Calculated properties

When a substitutional F impurity at the O site next to a vacant Si site (F_O–Va_Si) in α-quartz silica in P3221, no. 154 (charge -2, spin 1/2, about C1 symmetry, nucleus: O with 1 Si at 1.58 Å, 2.29 Å from the atom with the most spin) is calculated with DD-PBE0 on HSE06 geometries (remark: HSE06, which gave the structure, may spread the hole too far), the isotropic ¹⁷O HFCC is -127 MHz, the ¹⁷O dipolar hyperfine coupling T (A∥ = a_iso + 2T) is -40.3 MHz, the ¹⁷O nuclear quadrupole coupling e²Qq/h is -4.84 MHz and the Voronoi spin population of the atom is 0.250 electrons.
We ran HSE06 on the Mo interstitial (Mo_i) in monoclinic hafnium oxide (charge -1, spin 1/2, about C1 symmetry, nucleus: O with 4 Hf at 2.16 to 2.25 Å, 3.04 Å from the atom with the most spin) and found that its isotropic ¹⁷O HFCC is -30.1 MHz, its ¹⁷O dipolar hyperfine coupling T (A∥ = a_iso + 2T) is -4.26 MHz, its ¹⁷O nuclear quadrupole coupling e²Qq/h is -0.58 MHz, its asymmetry parameter η is 0.06, its Voronoi spin population of the atom is 0.043 electrons and its l = 0 projected spin population in the atom's PAW sphere is 0.003 electrons.